Computed values

1. Y5Pd4Ga (P4/mmm): PBEsol ΔEf -0.82 eV atom⁻¹
2. AgRa2ReO6 (Fm-3m): OFR2 ΔEf -2.01 eV atom⁻¹
3. NbRuPt2 (P4/mmm): PBEsol ΔEf -0.56 eV atom⁻¹
4. Hf5RuRh4 (P4/mmm): r2SCAN ΔEf -0.87 eV atom⁻¹
5. Ba2Ir3O8 (C2/m): PBEsol ΔEf -1.48 eV atom⁻¹
6. CuBSe2 (Pna2_1): SevenNet-l3i5 (machine-learned potential) ΔEf -0.11 eV atom⁻¹
7. Nb2MoAl (Ama2): PBEsol ΔEf -0.21 eV atom⁻¹
8. Ba4SrAu2O8 (I4/mmm): LDA (remark: doubtful: it includes the strain energy of another functional's geometry) ΔEf -2.27 eV atom⁻¹
9. Zr4Co3Rh3Ni6 (Fmmm): BEEF-vdW (remark: doubtful: it includes the strain energy of another functional's geometry) ΔEf -0.41 eV atom⁻¹
10. NpOI (P4/nmm), sheet, 1 layer: MACE-MPA-0 (machine-learned potential) (remark: doubtful: it includes the strain energy of another functional's geometry) ΔEf -2.24 eV atom⁻¹
11. Cs2BaThS4 (P2/m): PBEsol ΔEf -1.81 eV atom⁻¹
12. Nb4Mn4Ni4Al3Ga (P-43m): PET-OMat-S (machine-learned potential) ΔEf -0.26 eV atom⁻¹